[r2SCAN] Y2PtSi, thin (001)-oriented layer, ~7 Å thick, indexed on the ordered crystal's axes (remark: doubtful): density of states within about 0.2 eV of the Fermi level = 0.342 states/eV per atom
[HSE06] Ba3Ca, thin (110)-oriented layer, thickness ≈ 14 Å (remark: doubtful: this k-mesh is coarse for a metal): work function = 2.42 eV
[r2SCAN] Ca2IrNiO6 (C2/m), Ru substituting for Ir, 1 in 4: net spin moment of the cell = 19 μB, largest spin moment on one atom = 1.754 μB
[r2SCAN+rVV10] (1 0 0)-oriented Pb2Sn2S3Te surface (P-1), 20.7 Å thick (remark: doubtful: the cells may differ in a second way, such as a distortion that only some of them made, so their differences needn't come from the stated change): electron affinity = 4.35 eV
[HSE06] TaIr (Pmma), Ca substituting for Ta (site 1 of 2), 1 in 12: density of states within about 0.4 eV of the Fermi level = 0.587 states/eV per atom
[r2SCAN+SOC] Nb2Mo3N5 (P-6m2), neutral vacancy on the molybdenum sublattice (site 2 of 2), 40-atom host supercell: density of states within about 0.4 eV of the Fermi level = 0.392 states/eV per atom
[PET-MAD-S 1.6+D3(BJ) (machine-learned potential)] InGa2P2Sb (Imm2): volume = 24.3 Å³ per atom
[r2SCAN-L] Nb3MoRu2 (Cmmm): calculated band gap = 0.00 eV
[PBEsol] RaPo3 (P4/mbm): lowest optical phonon at the zone centre (negative if imaginary) = 27.90 cm⁻¹
[HSE06] YSc3In2N6 (P3m1): calculated widest gap near the Fermi level = 1.544 eV, calculated gap between filled and empty levels = 1.544 eV
[PBEsol] Sc3Cu4Sn2 (P31m), zinc substituting for copper (9-fold site), substituted fraction x = 1/12: substitution energy = -0.36 eV
[PBEsol] Ti3NbZn8 (P3m1), silver substituting for zinc (site 1 of 4), substituted fraction x = 1/24: substitution energy = 0.58 eV
[r2SCAN] LaOsGe3 (I4mm): lattice constant a = 4.452 Å, lattice constant c = 10.18 Å, density = 9.007 g/cm³, mean distance to the nearest neighbour = 2.575 Å, shortest distance between two atoms = 2.369 Å
[mBEEF] ScIrGa2, thin (110)-oriented layer, ~8 Å thick, indexed on the ordered crystal's axes: density of states within about 0.2 eV of the Fermi level = 0.585 states/eV per atom
[PET-OMat-S (machine-learned potential)] NbMoCo5Pt (P1): formation energy = -0.18 eV per atom
[PET-OMat-S+D3(BJ) (machine-learned potential)] TiSi2C3 (Imm2) (remark: without LO-TO splitting): highest zone-center phonon frequency = 794 cm⁻¹